Simulation summary

Within SCAN+rVV10, the (001) surface of Hf2Ta2C3 in C2/m (5.3-Å-thick slab) is found to have a workfunction of 3.96 eV.
The (11-20) surface of Sc3HfSn2C2 in P3m1 (8.3-Å-thick slab) was studied in HISS, where its workfunction equals 3.28 eV.
The (100) surface of BaPdGe3 in I4mm (9.1 Å film) was studied in TM, where its workfunction equals 3.66 eV.
Within rMS-RPBEl, the (100) surface of Mo2RuNi in I4/mmm (7.6-Å-thick slab) is found to have a workfunction of 4.28 eV.